Calculated properties

Compound	Symmetry	Theory	Atomic volume [Å³ per atom]
Li<sub>3</sub>MnAmN<sub>3</sub>	R-3	r²SCAN	11
Ba<sub>3</sub>U<sub>2</sub>VO<sub>9</sub>	P-3m1	r2SCAN+U	16
Ca<sub>2</sub>Au<sub>2</sub>Sn	P4/mbm	r²SCAN	24
YZr3C2S2	P3m1	r²SCAN	16
ScIn<sub>2</sub>Al	P4/mmm	r²SCAN	21
Sr<sub>2</sub>RuGaN	P4/mmm	r²SCAN	22
InZr<sub>4</sub>S<sub>8</sub>	F-43m	r²SCAN	23
Fr<sub>2</sub>NpO<sub>4</sub>	I4/mmm	r²SCAN	21
Mg<sub>2</sub>Pd<sub>6</sub>Pt	P4<sub>2</sub>/mnm	r²SCAN	15
Ca3Rh4P4	Immm	r²SCAN	17
Ca<sub>2</sub>Zn	I4/mcm	r²SCAN	31
Na2MgO2	P21/c	r²SCAN	13